DFT results

r2SCAN meta-GGA gives cryolite-type sodium hexafluoroscandate a stiffness matrix element C44 of 25.9 GPa, a stiffness matrix element C55 of 21.3 GPa, a stiffness matrix element C66 of 28.4 GPa, a stiffness matrix element C15 of -1.3 GPa, a stiffness matrix element C25 of -0.8 GPa and a stiffness matrix element C35 of 5.8 GPa.

r2SCAN meta-GGA predicts that KH3P2O6 (space group P21/c) has a stiffness matrix element C11 of 34.8 GPa, a stiffness matrix element C12 of 19.2 GPa, a stiffness matrix element C13 of 17.8 GPa, a stiffness matrix element C22 of 54.8 GPa, a stiffness matrix element C23 of 9.1 GPa and a stiffness matrix element C33 of 52.1 GPa.

r2SCAN+U gives orthorhombic neodymium manganite a stiffness matrix element C44 of 87.6 GPa, a stiffness matrix element C55 of 80.0 GPa and a stiffness matrix element C66 of 92.6 GPa.

r2SCAN meta-GGA gives Mg2NSn (space group P6_3/mmc, hexagonal) a stiffness matrix element C11 of 176 GPa, a stiffness matrix element C12 of 73.4 GPa, a stiffness matrix element C13 of 13.6 GPa, a stiffness matrix element C33 of 130 GPa and a stiffness matrix element C44 of 8.1 GPa.

r2SCAN meta-GGA gives MnRuSi (space group Pnma) a stiffness matrix element C11 of 161 GPa, a stiffness matrix element C12 of 120 GPa, a stiffness matrix element C13 of 124 GPa, a stiffness matrix element C22 of 268 GPa, a stiffness matrix element C23 of 139 GPa and a stiffness matrix element C33 of 318 GPa.

r2SCAN meta-GGA predicts that Ag2Au4CaGe (space group R-3m, rhombohedral) (remark: elastically unstable) has a stiffness matrix element C11 of 123 GPa, a stiffness matrix element C12 of 86.5 GPa, a stiffness matrix element C13 of 68.1 GPa, a stiffness matrix element C33 of 142 GPa, a stiffness matrix element C44 of -4.4 GPa and a stiffness matrix element C14 of -2.0 GPa.

r2SCAN+rVV10 gives SnGeSe2 (space group P21/m) a stiffness matrix element C44 of 17.9 GPa, a stiffness matrix element C55 of 18.3 GPa, a stiffness matrix element C66 of 37.5 GPa, a stiffness matrix element C15 of -1.1 GPa, a stiffness matrix element C25 of 1.3 GPa and a stiffness matrix element C35 of 2.3 GPa.

r2SCAN+U gives potassium hypochromate (space group Fmm2, orthorhombic) a stiffness matrix element C11 of 55.2 GPa, a stiffness matrix element C12 of 34.3 GPa, a stiffness matrix element C13 of 19.4 GPa, a stiffness matrix element C22 of 84.4 GPa, a stiffness matrix element C23 of 19.0 GPa and a stiffness matrix element C33 of 48.7 GPa.

r2SCAN meta-GGA gives Cu3Mg9Sr (space group C2/m, monoclinic) a stiffness matrix element C44 of 38.0 GPa, a stiffness matrix element C55 of 16.6 GPa, a stiffness matrix element C66 of 20.7 GPa, a stiffness matrix element C15 of -1.5 GPa, a stiffness matrix element C25 of -6.1 GPa and a stiffness matrix element C35 of 0.1 GPa.

r2SCAN meta-GGA predicts that barium indate (space group C2/c, monoclinic) has a stiffness matrix element C46 of -8.9 GPa.

r2SCAN meta-GGA gives MnPdP (space group P4/nmm) a stiffness matrix element C11 of 213 GPa, a stiffness matrix element C12 of 94.9 GPa, a stiffness matrix element C13 of 126 GPa, a stiffness matrix element C33 of 319 GPa, a stiffness matrix element C44 of 36.7 GPa and a stiffness matrix element C66 of 44.7 GPa.

r2SCAN meta-GGA gives Cu3Nb2O8 (space group P-1, triclinic) a stiffness matrix element C11 of 245 GPa, a stiffness matrix element C12 of 119 GPa, a stiffness matrix element C13 of 103 GPa, a stiffness matrix element C22 of 245 GPa, a stiffness matrix element C23 of 81.2 GPa and a stiffness matrix element C33 of 143 GPa.

r2SCAN meta-GGA gives AgZn2WO6 (space group P1) a stiffness matrix element C45 of 1.2 GPa, a stiffness matrix element C46 of -11.7 GPa and a stiffness matrix element C56 of -2.8 GPa.

r2SCAN+rVV10 gives AsSb2Te (space group R-3m, rhombohedral) a stiffness matrix element C11 of 86.6 GPa, a stiffness matrix element C12 of 45.4 GPa, a stiffness matrix element C13 of 63.5 GPa, a stiffness matrix element C33 of 72.3 GPa, a stiffness matrix element C44 of 37.8 GPa and a stiffness matrix element C14 of 23.3 GPa.

r2SCAN+U predicts that Zn2NiIrO6 (space group P21/c) has a stiffness matrix element C46 of 4.0 GPa.

r2SCAN+U predicts that CoO3V (space group P-1, triclinic) has a stiffness matrix element C11 of 343 GPa, a stiffness matrix element C12 of 160 GPa, a stiffness matrix element C13 of 124 GPa, a stiffness matrix element C22 of 276 GPa, a stiffness matrix element C23 of 120 GPa and a stiffness matrix element C33 of 270 GPa.